crystal; symmetry; method; mean atoms-in-molecules (AIM) basin volume for Pd [Å3]; mean atoms-in-molecules (AIM) basin volume for Cu [Å3]; mean atoms-in-molecules (AIM) basin volume for Ag [Å3]
Pd3Cu2Ag3; Immm; r²SCAN; 16.4; 11.5; 15.6